First-principles data

## gaseous Cu(OH)(iPr-amd), name: (N,N'-diisopropylacetamidinato)(hydroxo)copper
G0W0@ωB97X-D3(BJ)//ωB97X-D3(BJ) results
remark: not checked against measurements
binding energy of occupied level 31 (counted from the highest, with levels of like energy grouped): 14.2 eV
binding energy of occupied level 32 (counted from the highest, with levels of like energy grouped): 14.3 eV
binding energy of occupied level 33 (counted from the highest, with levels of like energy grouped): 14.4 eV
binding energy of occupied level 34 (counted from the highest, with levels of like energy grouped): 14.7 eV
binding energy of occupied level 35 (counted from the highest, with levels of like energy grouped): 14.8 eV
binding energy of occupied level 36 (counted from the highest, with levels of like energy grouped): 15.0 eV